{"formula": "GaBP2", "sg": "P-4m2, tetragonal", "xc": "r2SCAN+D3(BJ)", "remark": "without LO-TO splitting", "maximum zone-center phonon frequency (no LO-TO splitting) [cm-1]": 687}
{"formula": "CaHfCd2Sn4", "sg": "P4/mmm", "xc": "rev-vdW-DF2", "remark": "without LO-TO splitting", "maximum zone-center phonon frequency (no LO-TO splitting) [cm-1]": 167}
{"formula": "WMoS2Se2", "sg": "P-6m2", "case": "-0.5% biaxial strain in the (0001) plane", "xc": "PBE+D3(BJ)", "remark": "without LO-TO splitting", "maximum zone-center phonon frequency (no LO-TO splitting) [cm-1]": 427}
{"formula": "Ta5O12", "sg": "C2, monoclinic", "xc": "PBE", "remark": "without LO-TO splitting", "maximum zone-center phonon frequency (no LO-TO splitting) [cm-1]": 878}